{"compound": "beta-N4Si3", "system": "nearest-neighbor B_{Si}–Si_{N} pair, charge +2, C1 symmetry, local vibrational mode: the 2nd highest of 2, in a phonon gap", "method": "PBEsol at r²SCAN's lattice", "remark": "its lab check passed, but had no case like this; may lie within the host's longitudinal optical band", "harmonic vibrational frequency [cm-1]": 768}
{"compound": "the gas-phase reaction Al(EtCp)I2 → Al(cyclo[C(CH2)CHCHCHCH])I2 + CH3", "method": "optB88-vdW//PBE0-D3(BJ)", "remark": "not checked against measurements", "heat of reaction, ΔH, at 298 K [kJ mol⁻¹]": 296.2}
{"compound": "the gas-phase dissociation W(C2H4)(CO)5 → W(CO)5 + C2H4", "method": "B2GP-PLYP-D3(BJ)//ωB97X-D3(BJ)", "remark": "not checked against measurements", "ΔE_diss(0 K) [eV]": 1.50}
{"compound": "a-SiO2 with a surface OH coverage of 4.1 per nm²", "system": "reaction WF6 → WF5* + F* at a full inhibitor layer of (dimethylamino)trimethylsilane (bound by SiMe3(NMe2) + H* → SiC3H9* + C2H7N; 2.8 per nm²), 1.45 nm² slab cell, gas phase at 10 Pa", "method": "transition-state theory on HSE06-D3(BJ)//r²SCAN+rVV10", "remark": "not checked against measurements; from a constrained structure, not a true saddle; includes a rearrangement of the surface; one patch of a glass that a learned potential made; the product can fall back, so it assumes a further step that takes 1 s; the slab has a lower form; with estimated vibrations", "log10 of the net turnover frequency in s⁻¹ at 250 °C, neglecting competing reactions": -19.4, "log10 of the net turnover frequency in s⁻¹ at 400 °C, neglecting competing reactions": -18.3, "log10 of the net turnover frequency in s⁻¹ at 550 °C, neglecting competing reactions": -17.5}